DFT results

Within HSE06, Au incorporated on the Ru sublattice in SrRu2GeAs (space group I4mm) (1 in 10) is found to have a density of states within about 0.4 eV of the Fermi energy of 0.263 states/eV per atom.